Computed values

compound & symmetry & method & anisotropic Eliashberg T$_c$ (r2SCAN) [K] \\
\hline
SrAlSn & #186 & anisotropic Eliashberg theory in r2SCAN & 2.8 \\